Simulation summary

Q: What does HISS give for orthorhombic Co2Ni2Cu3 [Imm2] (at 8 GPa)?
A: The magnetization M is 0.78 μB/atom.

Task: estimate the DFT-PBEsol result for CdMnSi [P4/nmm] (on the lattice of MgMnSi).
Answer: magnetization M 0.56 μB/atom

Q: What does PBEsol+SOC give for tetragonal Ni2SSe [P-4m2] (on the lattice of Pt2SSe) (remark: doubtful)?
A: The magnetization M is 0.04 μB/atom.

Task: estimate the DFT (LDA) result for hexagonal Mn3IrCu2Al3 [P-62m] (at 12 GPa).
Answer: magnetization M 1.02 μB/atom